First-principles data

| Crystal | Space group | Case | Theory | Index of refraction at λ = 150 nm (if hν is below the direct bandgap) | Optical birefringence at λ = 150 nm (provided ħω is below the direct bandgap) |
|---|---|---|---|---|---|
| MgBO<sub>2</sub>F | Pbca, orthorhombic | gap: G0W0, wavelength: 150, thickness: 500 | r2SCAN with independent particles and G0W0's gap, at 150 nm | 1.62 | 0.020 |